## amorphous InGaZnO4, Zn atom (bonded to 4 O; 3.43 Å from the defect) at interstitial H (charge +1; as a hydroxyl; nearest metals Ga at 2.5 Å, Ga at 2.6 Å, In at 2.6 Å, Ga at 2.9 Å and Zn at 3.1 Å)
r²SCAN results
remark: not checked against measurements; a learned potential made the glass; without the cell's charged background, about 0.2 eV higher per unit of positive charge; with the core hole its sign may differ
initial-state Zn 1s binding-energy shift (relative to its element's mean in the defect-free film): 0.06 eV
initial-state Zn 1s binding-energy shift (relative to the same atom without the defect): 0.16 eV